Nb3Te2 (I4/mmm, No. 139), neutral Nb vacancy (V_Nb) (9-fold site), 25 atoms/cell by r²SCAN+D3(BJ) => density of states within about 0.4 eV of the Fermi level 0.568 states/eV per atom
CaIrO3, (001) film, about 10 Å thick by HSE => calculated band gap 0.00 eV
Ba2Pt6SiAs(11-20) (R-3m, No. 166), 6.7 Å thick layer by HISS => work function 4.34 eV
R-Nb2O5(010), 3.8 Å thick layer by MACE-MPA-0 (machine-learned potential) => surface energy 0.57 J/m2
Pb3Hg3SeTe2S3 (Cm, No. 8) by PET-OMAD-S (machine-learned potential) => volume 29.6 Å³/atom
Ag12SiGeS2O16 (I-4m2, No. 119) by MACE-MPA-0 (machine-learned potential) => transverse speed of sound in a polycrystal 1.846 km/s, elastic Debye temperature 253.7 K
TbCuSb2(100) (P4/nmm, No. 129), 4.3 Å thick layer by GGA-PBEsol => surface energy 0.85 J/m2
Ti5ZnGa2 (C2/m, No. 12) by SOGGA => density of states within about 0.4 eV of the Fermi level 0.991 states/eV per atom